Formula	Space group	Theory	Result	measured
orthorhombic CdHSI	Pmn2$_{1}$, no. 31	vdW-DF3-opt2	total magnetic moment per atom 0.00 μB per atom	-
tetragonal Sr$_{3}$Hg$_{2}$	P4/mbm, no. 127	isotropic Eliashberg theory in r2SCAN	r2SCAN superconducting transition temperature from isotropic Eliashberg theory 0.2 K	-
tetragonal Ca$_{2}$ZnN$_{2}$	I4/mmm, no. 139	r²SCAN	volumetric mass density 3.61 g/cm³; atomisation energy per atom 3.91 eV atom⁻¹	-
cinnabar HgTe	P3$_{1}$21, no. 152	HSE06	calculated band gap 1.25 eV	HgTe (zincblende, F-43m): band gap = 0.0 eV (298 K, zero-gap, direct)
hexagonal BeB$_{2}$C$_{2}$	P6$_{3}$/mmc, no. 194	PBEsol, Reuss's bound at 300 K	B$_{R}$ (300 K, PBEsol) 164.1 GPa	-
triclinic HfTeI	P-1, no. 2	r2SCAN+rVV10	volumetric mass density 7.51 g/cm³; atomisation energy per atom 4.44 eV atom⁻¹; electronic density of states at the Fermi level N(E$_{F}$) 0.508 per eV per atom	-
NaPb6Sn	P4/mmm	r2SCAN+rVV10	volumetric mass density 9.84 g/cm³; formation energy ΔE$_{cp}$ relative to the most competing phases 19 meV atom⁻¹; atomisation energy per atom 2.96 eV atom⁻¹; electronic density of states at the Fermi level N(E$_{F}$) 0.44 per eV per atom	-
orthorhombic La$_{2}$O$_{2}$(CN$_{2}$)	Cmce, no. 64	r²SCAN	static dielectric constant 17.3	-